{"compound": "AlN(10-10), with one NH2 on each top Al and one H on each top N", "system": "gain peak (mostly the antisymmetric C-H stretch of CH3 bonded to N; the lower in wavenumber of 2 such) in the infrared difference spectrum (after less before, reacting groups only, field normal to the surface, 20 cm-1 line width) of the step N-H* + Hf(NMe2)4 → N-Hf(NMe2)3* + HNMe2, 0.9 nm² cell", "method": "r²SCAN+rVV10", "remark": "noisy force constants; the product may have lower forms", "band position (harmonic approximation) [cm-1]": 2917}
{"compound": "Si(001)-2×1 surface without adsorbates", "system": "band of the rock of SiH3 bonded to Ge (2 modes per cell) at the reacting site after the step SiH4(g) → SiH3* + H* (at neighbouring atoms of two dimers in one row (bare Ge and bare Ge)), 2.4 nm² per periodic cell", "method": "PBEsol", "remark": "the product may have lower forms", "intensity-weighted ⟨ν̃_harm⟩ [cm-1]": 480}
{"compound": "low quartz (SiO2)", "system": "complex of a carbon dopant on an oxygen site and hydrogen at an interstitial site, charge 0, C1 symmetry, local vibrational mode: the 2nd highest of 2, a bend or wag of H across its bond to C, in a phonon gap", "method": "PBEsol at r²SCAN's lattice", "remark": "its lab check passed, but had no case like this", "harmonic wavenumber ν̃ [cm-1]": 888}
{"compound": "clean Si0.5Ge0.5(001)-2×1", "system": "band of the Si-Ge stretch of GeH3 bonded to Si (mixed with the motion of the slab's own bonds; one mode per cell) at the reacting site after the step GeH4(g) → GeH3* + H* (at the two atoms of one dimer (bare Si and bare Si)), 2.5 nm² per periodic cell", "method": "r²SCAN+rVV10", "remark": "the product may have lower forms", "band position (harmonic approximation) [cm-1]": 418}
{"compound": "gaseous SiCl2Br⁺", "system": "singlet, cation of: bromodichlorosilyl radical", "method": "ωB97X-D3(BJ)", "harmonic vibrational wavenumber (mode 1 of 6, in increasing order) [cm-1]": 153, "harmonic vibrational wavenumber (mode 2 of 6, in increasing order) [cm-1]": 172, "harmonic vibrational wavenumber (mode 3 of 6, in increasing order) [cm-1]": 232, "harmonic vibrational wavenumber (mode 4 of 6, in increasing order) [cm-1]": 400, "harmonic vibrational wavenumber (mode 5 of 6, in increasing order) [cm-1]": 701, "harmonic vibrational wavenumber (mode 6 of 6, in increasing order) [cm-1]": 762}
{"compound": "gaseous Ag(OH)⁺", "system": "doublet, cation of: hydroxosilver", "method": "ωB97X-D3(BJ)", "harmonic vibrational wavenumber (mode 1 of 3, in increasing order) [cm-1]": 236, "harmonic vibrational wavenumber (mode 2 of 3, in increasing order) [cm-1]": 467, "harmonic vibrational wavenumber (mode 3 of 3, in increasing order) [cm-1]": 3676}
{"compound": "gaseous PtCl2⁺", "system": "quartet, cation of: platinum dichloride", "method": "ωB97X-D3(BJ)", "harmonic vibrational wavenumber (mode 1 of 4, in increasing order) [cm-1]": 71, "harmonic vibrational wavenumber (mode 2 of 4, in increasing order) [cm-1]": 72, "harmonic vibrational wavenumber (mode 3 of 4, in increasing order) [cm-1]": 457, "harmonic vibrational wavenumber (mode 4 of 4, in increasing order) [cm-1]": 490}
{"compound": "4H-SiC", "space_group": "P63mc", "system": "Al on Si's site next to interstitial H, 4H polytype, charge 0, Cs symmetry, local vibrational mode: the highest of 4, mainly a stretch of C-H", "method": "PBEsol at r²SCAN's lattice", "remark": "rough, as the stretch pulls hard on its neighbours", "harmonic wavenumber ν̃ [cm-1]": 2663}
{"compound": "(0001) face of beta-Si3N4 carrying 6.0 NH2 sites and 6.0 NH sites per nm²", "system": "band of the twist of CH2 bonded to C and Si (mixed with the rock of CH3 bonded to C; the higher in wavenumber of 2 such; one mode per cell) at the reacting site after the step N-H* + Si(nPr)Cl3 → N-Si(nPr)Cl2* + HCl, 1.5 nm² per periodic cell", "method": "rev-vdW-DF2", "remark": "such values missed their lab check in r2SCAN+rVV10; the product may have lower forms", "band position (harmonic approximation) [cm-1]": 1193}
{"compound": "hydroxylated monoclinic HfO2(-111) with terminal and bridging OH densities of 2.3 and 2.3 nm⁻² respectively", "system": "band of the bend of OH bonded to two Hf (the lower in wavenumber of 2 such; one mode per cell) at the reacting site before the step Mo(CO)6 → Mo(CO)5* + CO, 1.3 nm² per periodic cell", "method": "PBEsol", "remark": "such values missed their lab check in r2SCAN+rVV10", "band position (harmonic approximation) [cm-1]": 1022}
{"compound": "GaN", "system": "nitrogen interstitial, charge -1, Cs symmetry, local vibrational mode: the 3rd highest of 5", "method": "r2SCAN", "harmonic wavenumber ν̃ [cm-1]": 863, "localised-mode wavenumber in the harmonic approximation for ¹⁵N rather than ¹⁴N on the defect's N site [cm-1]": 838}
{"compound": "H-passivated Ge(100)-2×1 surface made up of H–Ge–Ge–H dimers", "system": "band of the umbrella of CH3 bonded to N (6 modes per cell) at the reacting site after the step Ge-H* + Hf(NMe2)4 → Ge-Hf(NMe2)3* + HNMe2, 1.3 nm² per periodic cell", "method": "r²SCAN+rVV10", "remark": "the product may have lower forms", "intensity-weighted ⟨ν̃_harm⟩ [cm-1]": 1445, "harmonic frequency with H replaced by D [cm-1]": 1095}
{"compound": "hydroxylated α-Al2O3(0001) with a bridging OH density of 15.3 nm⁻²", "system": "band of the O-H stretch of hydrogen-bonded OH bonded to two Al (the 2nd highest in wavenumber of 4 such; 3 modes per cell) at the reacting site before the step O-H* + O-MoF5* → (O)2MoF4* + HF (earlier: MoF6 binds at O-H and loses F as HF), 1.4 nm² per periodic cell", "method": "PBEsol", "remark": "such values missed their lab check in r2SCAN+rVV10", "intensity-weighted ⟨ν̃_harm⟩ [cm-1]": 3618}
{"compound": "gaseous HfF2⁻", "system": "doublet, anion of: hafnium difluoride", "method": "ωB97X-D3(BJ)", "harmonic vibrational wavenumber (mode 1 of 3, in increasing order) [cm-1]": 15, "harmonic vibrational wavenumber (mode 2 of 3, in increasing order) [cm-1]": 524, "harmonic vibrational wavenumber (mode 3 of 3, in increasing order) [cm-1]": 551}
{"compound": "gaseous TiOI2⁺", "system": "doublet, rearranged, cation of: diiodooxotitanium", "method": "ωB97X-D3(BJ)", "harmonic vibrational wavenumber (mode 1 of 6, in increasing order) [cm-1]": 102, "harmonic vibrational wavenumber (mode 2 of 6, in increasing order) [cm-1]": 132, "harmonic vibrational wavenumber (mode 3 of 6, in increasing order) [cm-1]": 155, "harmonic vibrational wavenumber (mode 4 of 6, in increasing order) [cm-1]": 260, "harmonic vibrational wavenumber (mode 5 of 6, in increasing order) [cm-1]": 313, "harmonic vibrational wavenumber (mode 6 of 6, in increasing order) [cm-1]": 1178}
{"compound": "bare Ru(0001) surface", "system": "band of the umbrella of CH3 bonded to Ru and Si (2 modes per cell) at the reacting site before the step Cl* + SiMe3* → SiMe3Cl (earlier: SiMe3Cl dissociates at its bond to Cl), 1.0 nm² per periodic cell", "method": "rev-vdW-DF2", "remark": "such values missed their lab check in r2SCAN+rVV10", "intensity-weighted ⟨ν̃_harm⟩ [cm-1]": 1272}